Simulation summary

A freestanding 0.75-nm-diameter nanowire oriented along the [100] direction of Os₂Al₃ (I4/mmm) (Al₆Os₄ per period, 10 atoms in total) was studied in RPBE on rescaled r2SCAN geometries (remark: not checked against measurements), where its E − E_bulk per atom at 0 K equals 1.021 eV/atom and its excess energy per unit nominal surface area at 0 K equals 2.19 J/m².

Within PBEsol on rescaled r2SCAN geometries, a free-standing 1.66 nm thick (101) film of IrSi (Pnma) (24 atomic layers, both faces Ir-terminated and cut 0.21 Å above the next Si layer) (remark: not checked against measurements) is found to have an E − E_bulk per atom at 0 K of 0.268 eV/atom and an excess energy per unit nominal surface area at 0 K of 2.54 J/m².

Within DFT-PBEsol, a free-standing 1.74 nm diameter [110] nanowire of CoAl (Pm-3m) (84 atoms per repeat, as Al42Co42) (remark: not checked against measurements) is found to have an E − E_bulk per atom at 0 K of 0.476 eV/atom and an excess energy per unit nominal surface area at 0 K of 2.94 J/m².

Within DFT-r2SCAN, a freestanding 2.97 nm thick membrane with (111) surface orientation, made of OsSi (Pm3̄m) (35 atomic planes, top and bottom surfaces terminated by silicon) (remark: not checked against measurements) is found to have an E − E_bulk per atom (0 K, μ of excess atoms set to that of diamond-cubic Si) of 0.078 eV/atom and a surface energy per nominal area at 0 K (excess atoms referenced to diamond-cubic Si) of 1.46 J/m².

A freestanding 1.07 nm thick membrane with (101̄1) surface orientation, made of VSi₂ (P6₂22) (23 atomic planes, both surfaces truncated at the Si plane 0.60 Å above the next Si plane) was studied in PBEsol on rescaled r2SCAN geometries (remark: not checked against measurements), where its E − E_bulk per atom (0 K, μ of excess atoms set to that of diamond-cubic Si) equals 0.326 eV/atom and its surface energy per nominal area at 0 K (excess atoms referenced to diamond-cubic Si) equals 2.25 J/m².

Within DFT-PBEsol, a freestanding 4 nm thick membrane with (111) surface orientation, made of Co (Fm3̄m) (20-layer slab) (remark: not checked against measurements) is found to have an E − E_bulk per atom at 0 K of 0.080 eV/atom and an excess energy per unit nominal surface area at 0 K of 2.45 J/m².

Within RPBE on rescaled r2SCAN geometries, a free-standing 1.24 nm diameter [0001] nanowire of Pd2Si (P-62m) (30 atoms per repeat, as Pd20Si10) (remark: not checked against measurements) is found to have an E − E_bulk per atom at 0 K of 0.398 eV/atom and an excess energy per unit nominal surface area at 0 K of 1.36 J/m².

A free-standing 1.2 nm thick (111) film of Ni (Fm-3m) (6 atomic layers) was studied in r2SCAN on rescaled PBEsol geometries (remark: not checked against measurements), where its E − E_bulk per atom at 0 K equals 0.231 eV/atom and its excess energy per unit nominal surface area at 0 K equals 2.11 J/m².

A freestanding 1.76 nm thick membrane with (100) surface orientation, made of Nb₃Al (Pm3̄n) (13-layer slab, Al/Nb-terminated on both sides) was studied in PBEsol on rescaled r2SCAN geometries (remark: not checked against measurements), where its formation energy per atom relative to the bulk compound at 0 K (chemical potential of excess atoms taken from aluminum metal) equals 0.254 eV/atom and its nominal-area surface energy γ (0 K, excess atoms at the chemical potential of bulk Al metal) equals 2.07 J/m².

Within PBEsol on rescaled r2SCAN geometries, a freestanding 2.97 nm thick membrane with (110) surface orientation, made of AuAl₂ (Fm3̄m) (14-layer slab) (remark: not checked against measurements) is found to have an E − E_bulk per atom at 0 K of 0.101 eV/atom and an excess energy per unit nominal surface area at 0 K of 1.34 J/m².

A free-standing 0.58 nm diameter [001] nanowire of Ru2Si (Pnma) (15 atoms per repeat, as Ru10Si5) was studied in DFT-r2SCAN (remark: not checked against measurements; partly reconstructed from the ideal cut; magnetic here, unlike the bulk, perhaps spuriously), where its E − E_bulk per atom at 0 K equals 1.460 eV/atom and its excess energy per unit nominal surface area at 0 K equals 2.60 J/m².

A freestanding 5.01 nm thick membrane with (100) surface orientation, made of Ir (Fm3̄m) (26-layer slab) was studied in RPBE on rescaled r2SCAN geometries (remark: not checked against measurements), where its E − E_bulk per atom at 0 K equals 0.095 eV/atom and its excess energy per unit nominal surface area at 0 K equals 2.62 J/m².